Formula & System & Functional & Remark & Result \\
\hline
amorphous In₂O₃ & In atom (bonded to 5 O and 1 H; to 5 O without the defect; 2.26 Å from the defect) at interstitial H (charge -1; as H on metal; nearest metals In at 1.8 Å, In at 2.3 Å, In at 2.5 Å, In at 2.5 Å and In at 3.2 Å) & HSE06 on r2SCAN geometries & such values missed their lab check, which had only other elements; a learned potential made the glass; usually not the lowest form at this charge & nuclear quadrupole interaction constant C_Q(¹¹⁵In) 294 MHz \\
amorphous InGaZnO4 of low density (5.24 g/cm³) & O atom (bonded to 1 In and 2 Ga at 1.87 to 2.20 Å), defect-free, quenched sample 8 & HSE06 on r2SCAN geometries & such values missed their lab check; a learned potential made the glass & NQCC C_Q for ¹⁷O 6.59 MHz \\